Simulation summary

(0001)-oriented wurtzite-phase ZnO, surface-hydroxylated to 5.6 bridging OH groups/nm², Zn atom (in CH3Zn; bonded to C, and to 2 O of the surface) of the adsorbed product of the step O-H* + ZnMe2 → O-ZnMe* + CH4, adsorbed at an areal density of 0.92/nm² / r2SCAN ΔSCF on r2SCAN+rVV10 geometries (remark: its lab check passed, but had no case like this; the slab has an unscreened polarization field; the slab's own field lowers the top's lines by roughly 0.2 eV against the substrate's; the product may have lower forms) / core-level Zn 2p3/2 binding-energy shift (relative to the substrate's own line): 0.78 eV / initial-state part of the Zn 2p3/2 shift (relative to the substrate's own line): 0.84 eV